Computed values

Q: What does r²SCAN+rVV10 give for LaAuBi2 (No. 129)?
A: The absorption of a small sphere in water (400 to 700 nm) is 14 μm²/μm³ and the absorption of a small sphere in water (700 to 1350 nm) is 4.5 μm²/μm³.